We ran r2SCAN meta-GGA on orthorhombic SrIrPd (Imma, No. 74) (at the lattice parameters of SrIrNi) and found that its θ_D from the mean sound velocity is 304.8 K. When orthorhombic VRu5 (Cmmm, No. 65) is calculated with GGA-PBEsol, the ρ is 11.55 g/cm3, the nearest-neighbor distance averaged over all atoms is 2.641 Å, the unit-cell parameter a is 3.752 Å, the b-axis length is 11.38 Å, the length of lattice vector c is 3.744 Å and the average Ru-site bond length (12 nearest neighbors) is 2.660 Å. When pyrite-type SiN2 (+2.4% biaxial strain parallel to (001)) is calculated with GFN1-xTB (tight binding), the elastic strain energy is 19.08 meV per atom and the mean in-plane stress σ_∥ (positive = tensile) is 15.64 GPa. When orthorhombic ScWCr (Imma, No. 74) is calculated with GGA-PBEsol, the ρ is 9.595 g/cm3, the unit-cell parameter a is 5.103 Å, the b-axis length is 5.275 Å and the average Cr-site bond length (12 nearest neighbors) is 2.803 Å. When orthorhombic BAlN2 (Pca21, No. 29) (+1.5% biaxial strain parallel to (001)) is calculated with r2SCAN meta-GGA, the conduction-band effective mass is 0.68 mₑ. We ran r2SCAN meta-GGA on pyrochlore indium pyrosilicate (applied [001]–[110] shear of +1.8%) (remark: doubtful) and found that its directionally averaged hole effective mass (harmonic mean) is 1.638 mₑ. We ran GGA-PBEsol on In3AlGaP2As3 (Pm) (-2.4% uniaxial strain along [001]) and found that its calculated band gap is 0.34 eV. We ran DFT-LDA on Rb2AuCuSe2 (C2/m) and found that its V/N is 31.1 Å³/atom.